Task: estimate the a dielectric-dependent hybrid+SOC result for the SrxPb1−xGeO3 (x = 0.5)/CaSnO3 heterojunction grown on NdGaO3(001) (remark: this method failed a lab check: barrier for electrons).
Answer: conduction band lineup (CaSnO3 measured from Sr0.5Pb0.5GeO3) 2.71 eV

Task: estimate the r2SCAN+rVV10 result for Zr5CuTe4 (P-6m2) (remark: the magnetic order is undecided).
Answer: total magnetic moment per atom 0.11 μ_B/atom

Task: estimate the r2SCAN+rVV10 result for Pm-3m TiRu(100) on Fm-3m CaO(100) (remark: this method failed a lab check: work of separation).
Answer: W_sep 1.29 J/m²

Q: What does r2SCAN give for Ta4MgN3 (P63/mmc)?
A: The ΔH_f is -0.96 eV per atom.

Q: What does r2SCAN+rVV10 give for HfO2(101) [P42/nmc] covered by CaSc2O4(100) [Pnma]?
A: The W_sep is 1.12 J/m², the closest atomic contact across the interface is 2.04 Å and the interface dipole is -1.55 eV.

Task: estimate the HSE06+SOC result for the GaAs1−xSbx (x = 0.5)/InxAl1−xAs (x = 0.1875) heterojunction grown on InP(001).
Answer: conduction band lineup (In0.1875Al0.8125As measured from GaAs0.5Sb0.5) 0.255 eV, valence band lineup (GaAs0.5Sb0.5 measured from In0.1875Al0.8125As) 0.757 eV, theoretical energy gap of GaAs0.5Sb0.5 0.741 eV and theoretical energy gap of In0.1875Al0.8125As 1.75 eV

Task: estimate the r2SCAN+rVV10 result for ZnF2(100) [P42/mnm] covered by V2AlC(0001) [P63/mmc], coincidence cell 2.
Answer: closest atomic contact across the interface 2.04 Å and interface dipole -0.959 eV

Q: What does r2SCAN+rVV10 with HSE06 band edges give for Fm-3m SrS(100) on R-3m CaCN2(11-20)?
A: The valence band lineup (SrS measured from CaCN2) is 0.723 eV and the conduction band lineup (SrS measured from CaCN2) is -0.714 eV.

Q: What does r2SCAN+rVV10 give for Sc5W2AlB8C2 (P-6m2) (partner: Cu(001))?
A: The r2SCAN+rVV10 work of adhesion W_ad with Cu(001) is 4.60 J/m².

Task: estimate the r2SCAN result for ordered In0.75Ga0.25N (I-42m).
Answer: ΔH_f -0.20 eV per atom

Task: estimate the r2SCAN+rVV10 result for SnSe(010) [Cmcm] covered by CdSe(100) [F-43m].
Answer: W_sep 0.469 J/m², closest atomic contact across the interface 2.86 Å and interface dipole 0.467 eV

Q: What does r2SCAN+rVV10 give for Fm-3m NaBr(110) on R-3m GeSb2Te4(0001)?
A: The W_sep is 0.204 J/m², the closest atomic contact across the interface is 3.43 Å and the interface dipole is 0.0695 eV.

Task: estimate the r2SCAN+rVV10 with HSE06 band edges result for Fm-3m TiN(100) on P-3m1 CaMg2N2(0001) (remark: this method failed a lab check: a barrier's change between two metals on one substrate).
Answer: E_c − E_F at the interface 1.28 eV and E_F − E_v at the interface 2.03 eV

Task: estimate the r2SCAN+rVV10 with HSE06 band edges result for GaGeTe(0001) [R-3m] deposited on Ag3AsSe3(11-20) [R3c].
Answer: valence band lineup (GaGeTe measured from Ag3AsSe3) -0.261 eV and conduction band lineup (GaGeTe measured from Ag3AsSe3) -0.804 eV

Q: What does r2SCAN give for ZnGa2GeP4 (I-4)?
A: The volume is 20.1 A^3/atom.

Task: estimate the r2SCAN result for the (102) IrRuEr2 surface (P4/mmm).
Answer: surface energy γ 1.83 J/m²